DFT results

formula & space group & method & remark & energy of mixing from Nb3W3C5 and Ta3W3C5 in the Cm structure [meV/atom] \\
\hline
TaNb2W3C5 & Cm & revPBE & doubtful: it includes the strain energy of another functional's geometry & -5.796 \\